Simulation summary

compound, space group, theory, result, lab value
KCa2Mg2As3, R-3m, r²SCAN+rVV10, density 3.13 g/cm³; cohesive energy 3.29 eV/atom, -
TlFe2S2, I4/mmm, DFT (PBEsol), density 7.53 g/cm³; states at Fermi level 0.27 per eV per atom, -
CsLaHgS3, Cmcm, r²SCAN+rVV10, density 5.21 g/cm³; cohesive energy 4.06 eV/atom, -
Be7BP3, R3m, DFT (r2SCAN), density 2.26 g/cm³; cohesive energy 4.08 eV/atom, -
TlPd2MoF6, Fm-3m, r²SCAN+U, density 6.64 g/cm³; energy above competing phases 650 meV/atom, -
TcBr4, P2/c, r²SCAN+rVV10, density 4.82 g/cm³; energy above competing phases -150 meV/atom; cohesive energy 3.08 eV/atom, -
KCN, R-3m, DFT (r2SCAN), density 1.87 g/cm³; energy above competing phases 149 meV/atom; cohesive energy 4.77 eV/atom, "KCN (cubic, Fm-3m): density 1.52 g/cm³"
KAgPd2F6, Pmn21, DFT (r2SCAN), density 5.40 g/cm³; energy above competing phases 3 meV/atom; cohesive energy 3.44 eV/atom, -
Ca3Pu2As3, P6_3/mcm, DFT (PBE), density 6.67 g/cm³; energy above competing phases 70 meV/atom; cohesive energy 3.61 eV/atom; states at Fermi level 1.38 per eV per atom, -
KVO3, Pbcm, DFT (r2SCAN), density 2.93 g/cm³; energy above competing phases -19 meV/atom; cohesive energy 5.35 eV/atom, "density 2.848 g/cm³ (orthorhombic, calculated from measured cell, X-ray density)"
CsFeTiO4, R-3m, r²SCAN+U, density 3.30 g/cm³; energy above competing phases 56 meV/atom, -
Bi2Ti2O7, Fd-3m, DFT (r2SCAN), density 7.56 g/cm³; energy above competing phases 56 meV/atom; cohesive energy 5.45 eV/atom, -
CsZnCl3, Pnma, r²SCAN+rVV10, density 3.56 g/cm³; cohesive energy 3.15 eV/atom, -
LaIr2P2, C2, DFT (PBE), density 10.29 g/cm³; energy above competing phases 9 meV/atom; cohesive energy 6.20 eV/atom; states at Fermi level 0.37 per eV per atom, -
K2Co3Se4, Ibam, DFT (r2SCAN), density 4.31 g/cm³; cohesive energy 3.61 eV/atom, -
MgMnGa, P21/m, DFT (r2SCAN), density 4.80 g/cm³; energy above competing phases 17 meV/atom; cohesive energy 2.75 eV/atom; states at Fermi level 0.29 per eV per atom, -